First-principles data

r2SCAN run on cubic SiC (silicon carbide) [F-43m, No. 216], Nb on Si's site at the perfect screw dislocation, Burgers vector 1/2⟨110⟩, line along ⟨110⟩, core structure: glide set, reconstructed with a double period, one defect per 12.3 Å of line (remark: not checked against measurements) finished: transition level above the bulk valence band (+1/0, at the core) = 1.31 eV
r2SCAN run on GaP [F-43m], interstitial H at the Ga core of the 30° Shockley partial, Burgers vector 1/6⟨112⟩, line along ⟨110⟩, glide plane (111), core structure: glide set, with its core atoms paired along the line, one defect per 15.4 Å of line (remark: not checked against measurements) finished: transition level above the bulk valence band (+1/-1, in the bulk) = 1.03 eV